{"formula": "filled β-cristobalite-type CsTaN2", "xc": "optB88-vdW", "volume [Å³/atom]": 22.3}
{"formula": "aluminium nitride", "case": "-2.25% biaxial strain in the (11-20) plane, other dimensions held", "xc": "PBEsol", "computed smallest direct gap [eV]": 4.436, "expt.": "unstrained AlN (2H, P63mc): band gap 6.2 eV (300 K)"}
{"formula": "GeSi5N8", "sg": "#216", "case": "+1.6% uniaxial strain along [111]", "xc": "r2SCAN", "lowest optical phonon at the zone centre (negative if imaginary) [cm⁻¹]": 289.1, "mean lattice thermal conductivity at 300 K [W/(m K)]": 71.26, "lattice thermal conductivity across the c axis at 300 K [W/(m K)]": 71.31, "lattice thermal conductivity along the c axis at 300 K [W/(m K)]": 71.15, "mean lattice thermal conductivity at 300 K with a single isotope of each element [W/(m K)]": 75.59}
{"formula": "MgTiZn", "sg": "#129", "case": "on the lattice of MgHfZn", "xc": "N12", "density of states within about 0.2 eV of the Fermi level [states/eV per atom]": 0.785}
{"formula": "Sc4PSb3", "sg": "#65", "xc": "PET-OMat-S (machine-learned potential)", "volume [Å³/atom]": 23.8}
{"formula": "Ga2AlPSb2", "sg": "#156", "case": "+2% biaxial strain in the (10-10) plane, other dimensions held", "xc": "r2SCAN", "remark": "without LO-TO splitting", "top optical phonon [cm-1]": 334}
{"formula": "rock-salt zinc(II) selenide", "case": "+1% biaxial strain in the (001) plane", "xc": "HSE06", "lowest optical phonon at the zone centre (negative if imaginary) [cm⁻¹]": -48.83}
{"formula": "Ca2Au3Si", "sg": "#166", "xc": "r2SCAN", "density [g/cm³]": 9.657, "mean distance to the nearest neighbour [Å]": 2.831, "lattice constant a [Å]": 5.710, "lattice constant c [Å]": 12.77, "mean distance from the Au site to its 12 nearest neighbours [Å]": 3.013}